Simulation summary

| crystal | functional | remark | ΔE for moving the solute from its most stable bulk Ru site to the segregation site (negative = downhill) [eV] |
|---|---|---|---|
| H diffusion along the Σ13 (31-40)[0001] symmetric tilt grain boundary in hcp Ru | r2SCAN | this method missed its lab check | -0.22 |